Computed values

With DFT-PBE, we obtain for MoW$_{2}$O$_{9}$ (Cmmm) an isotropic shear modulus μ (Hill approximation) of 109.9 GPa, a VRH Young's modulus of 271.7 GPa, a largest normal-mode wavenumber at the simulation cell's Brillouin-zone center of 935.3 cm^-1, a Poisson's ratio (Voigt–Reuss–Hill average) of 0.236, a longitudinal wave speed c$_{L}$ in a polycrystal of 7.600 km s⁻¹ and a transverse sound velocity v$_{t}$ of the polycrystalline aggregate of 4.467 km s⁻¹.